First-principles data

With PET-OMAD-S (machine-learned potential), we obtain for Si4GeCSn2 in Cm a polycrystalline transverse sound velocity of 3.135 km/s and a Θ_D (elastic) of 378.9 K.
With r2SCAN meta-GGA, we obtain for Sn substituting for Al (site 1 of 2) in GaAl2Sb3 in P3m1 (1 in 8) an energy of substitution of 1.2 eV.
Calculations on the Sc-Zr-Ga compound ScZrGa2 in Pmmm, No. 47 with r2SCAN meta-GGA yield a density of states within about 0.2 eV of the Fermi energy of 0.739 states/eV per atom and a mean carrier speed at the Fermi energy of 3.719 10⁵ m/s.
Calculations on the Pd-Zn-Hg compound Pd6ZnHg in P-6m2, No. 187 with PET-OMAD-S (machine-learned potential) yield a K_0 of 174 GPa.